| Formula | Space group | Case | Method | Remark | CBM effective mass [mₑ] |
|---|---|---|---|---|---|
| Ge3Si3N8 | Cc | (100) plane strained biaxially by +2% | PBE+D3 | - | 0.38 |
| Sr2HfTiO6 | Pmm2 | under biaxial strain of +3% in the (010) plane, other dimensions fixed | DFT-PBE | doubtful | 1.22 |
| Al6P2As3Sb | Cm | +1.6% axial strain along [001] at fixed cross-section | DFT-PBE | - | 0.16 |
| Sr2ZrSnO6 | I4/m | - | DFT-PBEsol | - | 0.51 |
| NaGaSiO4 | I212121 | under 3 GPa pressure | DFT (LDA) | - | 0.41 |
| Mo2STe3 | Imm2 | -0.5% biaxial strain in the (010) plane | rev-vdW-DF2 | doubtful | 0.58 |
| ZnCdP2S6 | - | sheet, in-plane strain: -2%, biaxial | DFT-PBE | - | 0.27 |
| Al4PAs3 | Cm | lattice parameters set to Ga4PAs3 values | PBE+D3(BJ) | doubtful | 0.32 |
| bütschliite K2CaC2O6 | - | - | DFT-PBEsol | - | 0.92 |
| SnSi4C5 | R3m | uniaxial [0001] strain of -0.8% | DFT-PBE | - | 0.34 |
| Ca2MgH4P2O10 | P-1 | - | RPBE+D3 | - | 0.49 |
| Pb4SSe3 | Pmm2 | - | rev-vdW-DF2 | doubtful | 0.14 |
| KBiTi2O6 | Fm-3m | at 6 GPa | GLLB-SC | - | 0.37 |
| YSi2NbO8 | I-4 | - | DFT-PBEsol | doubtful: the k-points may have missed a band edge, or a crossing of bands | 5.16 |
| Pb2ZrTiO6 | P21/c | - | DFT-PBE | doubtful | 0.71 |
| Hg2Mg3S4Se | R3m | (0001) plane strained biaxially by +1% | PW91 | - | 0.11 |